Calculated properties

crystal & space group & system & theory & remark & result \\
\hline
borosilicate glass (BSG) with 4 B atoms per 15 Si atoms (Si$_{30}$B$_{8}$O$_{72}$ cell) & - & reaction Si-O + H2 → Si-H + H-O of one molecule with one Si-O bond, site selected as typical, Si–O distance 1.62 Å, first shell of 4 O for the attacked Si and 2 Si for the leaving O, Si–O–Si = 136° & PBE0-D3(BJ) on r2SCAN+rVV10 geometries & the glass is a bond-switching model & calculated gap of the cell at Γ (before the molecule comes) 8.25 eV; calculated gap of the cell at Γ (with the molecule beside it, before it reacts) 8.26 eV; calculated gap of the cell at Γ (at the transition state) 7.24 eV; calculated gap of the cell at Γ (in the product) 8.19 eV \\
TiN(100) (clean surface) & - & Ga atom (bonded to Cl, and to Ti of the surface) of intact adsorbed GaCl3, adsorbate coverage of 0.86 per nm² & PBEsol ΔSCF on r2SCAN+rVV10 geometries & its lab check passed, but had no case like this; partly dissociated, with a bond stretched by over 18%; its calibration, in a metal, may not carry over; at best metastable, as a reacted form is lower & core-level Ga 2p3/2 binding energy (from the Fermi level, calibrated to one measured line) 1117.18 eV \\
a single In adatom on Si(100)-(2×1), with one OH and one H on each dimer, and every OH on the same side of the row & - & - & HSE06//r2SCAN+rVV10 & the same calculation in r2SCAN+rVV10 missed its lab check on barriers; may depend on the cell and k-mesh & hopping diffusion barrier in the easiest direction 0.523 eV; hopping diffusion barrier in the second easiest direction 0.597 eV \\
fluorine incorporated interstitially at the coincidence phase boundary between Si-terminated, (111)-oriented CoSi$_{2}$ and (0001)-oriented ruthenium & - & 1 solute per 0.86 nm², 7:13 surface unit cell match, twist angle 5.2°, Ru strain 2% and 2% & RPBE & the same calculation in r2SCAN missed its lab check; an idealized interface, with no sites tried inside the Ru; the conductor would break within itself first & Rice-Wang change in the work of separation per solute atom (negative if embrittling) (solute on the CoSi2 fracture surface) -2.69 eV \\
the reaction 19 TaN(s) + Ta(N(CH3)2)5(g) → 4 Ta5N6(s) + 5/2 C(s) + 15/2 CH4(g) & - & - & optB88-vdW//rev-vdW-DF2 & this method missed its lab check, putting depositions too far uphill & electronic reaction energy -8.13 eV; reaction free energy with each gas at 1 bar (200 °C) -13.25 eV; reaction free energy with each gas at 1 bar (300 °C) -14.15 eV; reaction free energy with each gas at 1 bar (400 °C) -15.03 eV \\
amorphous SiO$_{2}$ surface carrying 4.1 × 10¹⁴ OH/cm² & - & band of the bend of OH bonded to Si (mixed with the Si-O stretch of OH bonded to Si; motion of the slab's own bonds; the 3rd highest in wavenumber of 3 such; 2 modes per cell) at the reacting site before the step O-H* + SiMe3(NC4H8) → O-SiMe2(NC4H8)* + CH4, 1.5 nm² per periodic cell & r2SCAN+rVV10 & such values missed their lab check in r2SCAN+rVV10; one small patch, and a learned potential made the glass & harmonic wavenumber (intensity-weighted mean) 862 cm-1 \\
amorphous InGaO_x (In/Ga = 1/5) & - & O atom (bonded to 3 Ga; 3.60 Å from the defect) at an O vacancy holding two H (charge 0; as two H on metals; the missing O was bonded to 1 In and 2 Ga; nearest metals Ga at 2.0 Å, In at 2.0 Å, Ga at 2.4 Å, Ga at 3.0 Å and Ga at 3.2 Å) & LAK on r2SCAN geometries & such values missed their lab check; a learned potential made the glass & quadrupole coupling C_Q of ¹⁷O 5.13 MHz \\
HCOO adsorbed on Rh(111) precovered with 1.3 hfac per nm² & - & 1.57 nm² cell, hfac: hexafluoroacetylacetonate & rev-vdW-DF2 & - & net Bader charge on the adsorbate -0.45 e; work function change on adsorption -0.15 eV; highest harmonic wavenumber of the adsorbate 2963 cm-1 \\
gaseous IrO4 & - & name: iridium tetroxide & binary-encounter-Bethe (BEB) theory on G0W0 levels//ωB97X-D3(BJ) & not checked against measurements & peak total electron-impact ionization cross section 10.5 Å²; electron energy at the peak of the ionization cross section 98 eV \\
bixbyite In2O3 & Ia-3 & N on O's site, net spin 0 μB at charge +5 and 1 μB at charge +4 & DD-r2SCAN & it has rearranged away from the named sites; an unsure charge correction; the same atoms are lower as another defect; such values missed their lab check & relaxation energy (charge +5, from the geometry of charge +4) 1.43 eV; Huang Rhys factor (charge +5, from the geometry of charge +4) 45; effective phonon energy (charge +5, along the +5/+4 configuration coordinate) 29 meV; relaxation energy (charge +4, from the geometry of charge +5) 1.53 eV; Huang Rhys factor (charge +4, from the geometry of charge +5) 48; effective phonon energy (charge +4, along the +5/+4 configuration coordinate) 29 meV \\
diamond-cubic Ge & Fd-3m & Al on Ge's site next to Bi on Ge's site, at the measured lattice, charge 0, atom: Bi with 1 Al at 2.68 Å and 3 Ge at 2.68 Å, part of the defect & HSE06 ΔSCF on r2SCAN geometries & such values missed their lab check, which had only other elements; one k-point can split like atoms by about 0.3 eV; the frozen core may make Bi's shifts too large & core-level Bi 4f binding-energy shift (relative to Bi on Ge's site at charge +1) -0.45 eV \\
non-crystalline InGaZnO$_{4}$ formed by cooling at 3 kelvin per picosecond & - & O atom (of a hydroxyl; neighbours Ga at 2.03 Å (which has 5 O), In at 2.26 Å (6 O), Zn at 2.38 Å (5 O); H at 0.968 Å; 0.97 Å from the defect) at interstitial H (charge +1; as a hydroxyl; nearest metals Ga at 2.5 Å, Zn at 2.7 Å, Zn at 2.7 Å, In at 2.8 Å and Zn at 2.8 Å), broadening = 1 eV, energy calibrated to expt. ZnO peak & LAK with a full core hole on r2SCAN geometries & such values missed their lab check; a learned potential made the glass & onset of the O K-edge absorption (where the cross-section reaches 0.25 Mb) 532.90 eV; centroid of the O K-edge absorption (over 528 to 548 eV) 539.12 eV; peak energy of the O K-edge absorption (1st of 4 peaks) 535.1 eV; peak energy of the O K-edge absorption (2nd of 4 peaks) 538.2 eV; peak energy of the O K-edge absorption (3rd of 4 peaks) 540.4 eV; peak energy of the O K-edge absorption (4th of 4 peaks) 543.5 eV \\
hexagonal La2O3 & P-3m1 & F on O's site next to N on O's site, charge -1, spin 1/2, on the O site with 6 La at a mean 2.73 Å and the O site with 4 La at a mean 2.39 Å, about Cs symmetry, nucleus: La with 7 O at 2.36 to 2.90 Å, with the most spin, mean of 2 alike & hybrid DFT (HSE06) & this charge is never the stable one; the defect's images may have set the spin's place & net spin on the atom (in its Voronoi cell) 0.103 electrons; net s spin on the atom (in its PAW sphere) 0.001 electrons; net p spin on the atom (in its PAW sphere) 0.004 electrons; net d spin on the atom (in its PAW sphere) 0.045 electrons; net f spin on the atom (in its PAW sphere) 0.011 electrons \\
(CH3)3CNH2 adsorbed on Mo(110) precovered with 10.7 CO per nm² & - & 1.12 nm² cell & rev-vdW-DF2 & - & net Bader charge on the adsorbate 0.28 e; work function change on adsorption -0.82 eV; highest harmonic wavenumber of the adsorbate 3499 cm-1 \\
the gas-phase protolysis WH(CH3)5 + H2 → WH2(CH3)4 + CH4 & - & - & PW6B95-D3(BJ)//ωB97X-D3(BJ) & the same calculation in ωB97M-V missed its lab check on transition metals' reaction enthalpies & reaction enthalpy at 298 K -66.0 kJ/mol \\
amorphous mixed oxide of indium, gallium and zinc in the atomic proportions 1:1:4 & - & Ga atom (bonded to 4 O; 3.65 Å from the defect) at an O vacancy holding one H (charge -1; as H on metal; the missing O was bonded to 1 Ga and 2 Zn; nearest metals Ga at 1.6 Å, Zn at 1.7 Å, Zn at 2.3 Å, Zn at 3.1 Å and Zn at 3.2 Å) & DFT (r2SCAN) & such values missed their lab check; a learned potential made the glass; metals trap two of the electrons, and in HSE06 such forms are almost never as stable as charge +1 & quadrupole coupling C_Q of ⁷¹Ga -16.5 MHz; field-gradient asymmetry η 0.44 \\